Calculated properties

Calculations on Cr3B4 in Immm (at a pressure of 12 GPa) with r2SCAN-L yield a density of states within about 0.2 eV of the Fermi level of 0.618 states/eV per atom. With r2SCAN, we obtain for ZrNi2In5 in I4/mmm a density of states within about 0.2 eV of the Fermi level of 0.359 states/eV per atom. Calculations on ScPdLiAl in I-4m2 with BLYP yield a density of states within about 0.2 eV of the Fermi level of 0.888 states/eV per atom and a mean Fermi velocity of 2.818 10⁵ m/s. Calculations on Ni2SiGe in Fm-3m with rev-vdW-DF2 yield a density of states within about 0.2 eV of the Fermi level of 0.448 states/eV per atom and a mean Fermi velocity of 6.164 10⁵ m/s. Calculations on Hf5Cd3 in P4/mmm with LDA yield a density of states within about 0.2 eV of the Fermi level of 0.707 states/eV per atom. With r2SCAN-L, we obtain for TiCoPtAl in Pmma (under uniaxial strain of -0.75% in the [010] direction) a density of states within about 0.2 eV of the Fermi level of 0.636 states/eV per atom. Calculations on Sc3PBi2 in P-3m1 with PBEsol yield a density of states within about 0.2 eV of the Fermi level of 0.318 states/eV per atom. Calculations on VIr4Pd3 in I4/mmm (using the VIr4Ni3 cell parameters) with r2SCAN yield a density of states within about 0.2 eV of the Fermi level of 0.740 states/eV per atom, a shear modulus (Hill average) of 204.7 GPa, a Young's modulus (Hill average) of 538.6 GPa, an elastic constant C11 of 686.8 GPa, an elastic constant C12 of 332.0 GPa and an elastic constant C13 of 419.6 GPa. Calculations on Ga2GeN in P63/mmc with OFR2 yield a density of states within about 0.2 eV of the Fermi level of 0.343 states/eV per atom. With optPBE-vdW, we obtain for CaGa in Pnma a density of states within about 0.2 eV of the Fermi level of 0.640 states/eV per atom. Calculations on Fe2YO in Imma (-1.5% uniaxial strain along [010], other dimensions held) with PBEsol yield a density of states within about 0.2 eV of the Fermi level of 0.519 states/eV per atom, a spin polarisation near the Fermi level of -43.84 %, a largest spin moment on one atom of 0.936 μB and a uniaxial stress, positive in tension of -7.419 GPa. With HSE12s, we obtain for YC2 in C2/c a density of states within about 0.2 eV of the Fermi level of 0.218 states/eV per atom.